First-principles data

AgCoF4 (space group Cmmm), (010) surface, 3.6 Å film / MACE-MPA-0 (machine-learned potential) (remark: not the ground state) / surface formation energy 0.1 J m-2
CaRh2Ge2(100) surface (space group I4/mmm), 8.2 Å thick film / LDA (remark: doubtful: it includes the strain energy of another functional's geometry) / surface formation energy 1.7 J m-2
MgLa3Al2 (space group P4/mmm), (110) surface, 7.9 Å film / PBEsol / surface formation energy 0.9 J m-2
Ta2Co (space group I4/mcm), (100) surface, 6.1 Å film / r2SCAN+rVV10 / surface formation energy 3.5 J m-2
Rh2B(001) surface (space group Pnnm), 4.7 Å thick film / PET-MAD-S 1.6 (machine-learned potential) / surface formation energy 2.7 J m-2
RuPt5(110) surface (space group P4/mmm), 5.8 Å thick film / SevenNet-l3i5 (machine-learned potential) / surface formation energy 1.7 J m-2
Au2Ag7Ga2(010) surface (space group C2/m), 12.0 Å thick film / PBEsol / surface formation energy 1.2 J m-2
Ti5Ru3(110) surface (space group P4/mmm), 10.8 Å thick film / PBEsol / surface formation energy 2.5 J m-2
Ba2MgH6(111) surface (space group Fm-3m), 9.2 Å thick film / PBEsol / surface formation energy 0.3 J m-2
Hf3RhAu2Al3(10-10) surface (space group P-62m), 5.8 Å thick film / vdW-DF-cx (remark: doubtful: it includes the strain energy of another functional's geometry) / surface formation energy 2.4 J m-2
BaCoO2(10-10) surface (space group P3121), 11.5 Å thick film / PBEsol / surface formation energy 0.8 J m-2
Ti6CuGa2(10-10) surface (space group P-62m), 6.3 Å thick film / PET-MAD-S 1.6 (machine-learned potential) / surface formation energy 2.2 J m-2
CaNi2Ga (space group P63/mmc), (10-10) surface, 10.6 Å film / HISS (remark: doubtful: it includes the strain energy of another functional's geometry) / surface formation energy 1.6 J m-2
PtPd2Te6(10-11) surface (space group R-3), 11.3 Å thick film / PBEsol / surface formation energy 0.7 J m-2
KTaO3 (potassium tantalate) (space group R-3), (11-20) face, 8.1 Å thick film / PBEsol / surface formation energy 0.6 J m-2
InP (indium phosphide) (space group P42/mnm), (001) face, 6.2 Å thick film / WC (remark: doubtful: it includes the strain energy of another functional's geometry) / surface formation energy 0.7 J m-2 [measured: InP (F-43m): surface energy = 0.86 J/m² (single crystal, (110) face, indentation bend fracture)]
FrCuAs (space group C2/m), (110) surface, 11.9 Å film / HSE06 (remark: doubtful: it includes the strain energy of another functional's geometry) / surface formation energy 0.5 J m-2
YFe4As2(100) surface (space group P42/mnm), 3.6 Å thick film / MACE-MPA-0 (machine-learned potential) / surface formation energy 1.5 J m-2
VFe4AlSi2(11-20) surface (space group R-3m), 9.8 Å thick film / PBEsol / surface formation energy 2.8 J m-2
Cu7Al6(10-11) surface (space group R-3m), 8.3 Å thick film / r2SCAN / surface formation energy 1.3 J m-2
Ta4MoVC6(100) surface (space group C2/m), 9.3 Å thick film / PBEsol / surface formation energy 3.6 J m-2
BaPtZnIn(11-20) surface (space group R3m), 6.7 Å thick film / MACE-MPA-0 (machine-learned potential) / surface formation energy 0.6 J m-2
FeNi5Ga2(100) surface (space group I4/mmm), 7.3 Å thick film / PBEsol / surface formation energy 2.0 J m-2
ilmenite-type calcium stannate(11-20) surface, 11.0 Å thick film / r2SCAN / surface formation energy 1.3 J m-2
PtCuGa4 (space group P4/mmm), (101) surface, 13.5 Å film / BEEF-vdW (remark: doubtful: it includes the strain energy of another functional's geometry) / surface formation energy 0.9 J m-2
V2RhC(11-20) surface (space group P63/mmc), 7.1 Å thick film / LDA (remark: doubtful: it includes the strain energy of another functional's geometry) / surface formation energy 3.4 J m-2
V2NbTa2C5(110) surface (space group I4/mmm), 4.3 Å thick film / r2SCAN+SOC / surface formation energy 1.6 J m-2
Pd3In2Sb(100) surface (space group Cmcm), 12.2 Å thick film / PBEsol / surface formation energy 1.1 J m-2
TaNbAsP(010) surface (space group Cm), 6.7 Å thick film / PET-OMAD-S (machine-learned potential) / surface formation energy 2.6 J m-2
GdRu4Sn6(100) surface (space group I-42m), 10.2 Å thick film / SevenNet-l3i5 (machine-learned potential) / surface formation energy 1.3 J m-2
Sr3Ga2O6 (space group I4/mmm), (101) surface, 7.6 Å film / PBEsol / surface formation energy 0.8 J m-2
YScPd2 (space group P4/mmm), (110) surface, 9.5 Å film / PET-MAD-S 1.6 (machine-learned potential) / surface formation energy 1.1 J m-2